First-principles data

trilithium niobate (Li₃NbO₄) [Pmn2₁], (010) slab, 11.2 Å thin film by r²SCAN+D3(BJ)-ATM => E_vac − E_CBM 0.96 eV
BaNb5O8 [P4/m], neutral Nb vacancy (5-fold site), 28-atom cell, from the pure elements by r²SCAN => defect formation enthalpy ΔH_f 3.71 eV
Be₆NiO₈ [Fm3̄m] by r²SCAN => bulk elastic modulus 226 GPa
LiMgCl2Br [P21/m], (010) surface, 11.3 Å film by WC => VBM depth below vacuum 7.04 eV
ordered Ba₀.₂₅Ca₀.₇₅Se [P4/mmm], (110) slab, 12.2 Å thin film by rev-vdW-DF2 => E_vac − E_CBM 2.50 eV
Hf₂ZrPd₄As₄ [I4̄2m] by HSE => mean atomic volume 20.0 Å^3/atom
PtSbSe [Pmn2₁] by LDA (remark: doubtful: the average over energy may be far from the value at the Fermi level itself, and can even change the other way) => DOS within ~0.4 eV of E_F 0.436 states/eV per atom
YInSe₂ [R3̄m], neutral Se vacancy defect (VSe), 28-atom cell, chemical potentials of the pure elements by SevenNet-0 (machine-learned potential) => defect formation enthalpy ΔH_f 2.79 eV
Cu2Sb-type manganese aluminum germanide [P4/nmm], Li substituting for Al (LiAl), 1 out of 8 by GGA-PBEsol => substitutional energy -0.04 eV
NbMoS2Se2 [C2/m], sheet, 1 layer by vdW-DF-cx (remark: doubtful: it includes the strain energy of another functional's geometry) => formation energy from the elements -0.90 eV/atom
Ta2CSe2 [C2/m] by LDA => DOS within ~0.4 eV of E_F 0.214 states/eV per atom
Ni₃In₄ [C2/m], (001) slab, 9.8 Å thin film by BLYP => vacuum work function 3.60 eV